Calculated properties

With HSE, we obtain for hexagonal neptunium tribromide (P6_3/m) a calculated band gap of 3.07 eV.

Calculations on the monoclinic K2IrCl2Br4(001) surface (C2/m) (11.7 Å thin film) with HSE (remark: doubtful) yield a calculated band gap of 1.05 eV.

Calculations on a (10-10) film of Y3PSe2 (t_film ≈ 14 Å, surface ∥ parent {211}_cubic, outermost Y → Sc) with MS-B86bl yield a calculated band gap of 0.00 eV.

With rMS-RPBEl, we obtain for the tetragonal Ti2WAl(110) surface (P4/mmm) (4.6 Å thin film) a calculated band gap of 0.00 eV.